DFT results

- K3(BF4)F2 [Cmc21]: r²SCAN conduction-band effective mass 0.62 m₀
- Al2(B3O7)(OH) [Pnma]: r²SCAN conduction-band effective mass 0.62 m₀
- TlErF4 [Cmcm]: r²SCAN conduction-band effective mass 0.62 m₀
- K2MnP2S6 [P21/c]: r2SCAN+rVV10 conduction-band effective mass 7.10 m₀
- Cs2WBrF6 [C2/m]: r2SCAN+U conduction-band effective mass 39.00 m₀
- InCr5Se8 [Cm]: r²SCAN conduction-band effective mass 1.40 m₀
- CaPb(BO3)2 [R-3]: r²SCAN conduction-band effective mass 1.00 m₀
- Ba2AlF7 [C2/c]: r²SCAN conduction-band effective mass 0.54 m₀
- double perovskite NaSm2IrO6: r²SCAN conduction-band effective mass 3.80 m₀
- Rb2SrPu3O12 [P-1]: r²SCAN conduction-band effective mass 7.70 m₀
- UH8C14O6 [C2/m]: r2SCAN+rVV10 conduction-band effective mass 27.00 m₀
- Na2CuPS4 [I-4]: r²SCAN conduction-band effective mass 2.20 m₀
- SnVF4 [C2/c]: r2SCAN+U conduction-band effective mass 1.10 m₀
- Tl(BF4)F [P-1]: r²SCAN conduction-band effective mass 3.10 m₀
- C12H15NO6 [P21]: r2SCAN+rVV10 conduction-band effective mass 38.00 m₀
- elpasolite Cs2LiEuCl6: r2SCAN+rVV10 conduction-band effective mass 5.50 m₀
- Rb3Ca2NpS6 [C2/m]: r2SCAN+rVV10 conduction-band effective mass 4.40 m₀
- Gd4Mo4O11 [Pbam]: r2SCAN+U conduction-band effective mass 4.10 m₀
- Ba2SeS [Pmmn]: r2SCAN+rVV10 conduction-band effective mass 0.43 m₀
- BaAc2MnS5 [I4/mcm]: r2SCAN+rVV10 conduction-band effective mass 0.54 m₀
- Na2CaCeTe4 [P2/m]: r2SCAN+rVV10 conduction-band effective mass 40.00 m₀
- RbSc2Br6 [C2/m]: r2SCAN+rVV10 conduction-band effective mass 4.80 m₀
- PbLuCuS3 [Cmcm]: r²SCAN conduction-band effective mass 0.59 m₀
- KHgAuSe2 [P2/c]: r2SCAN+rVV10 conduction-band effective mass 0.52 m₀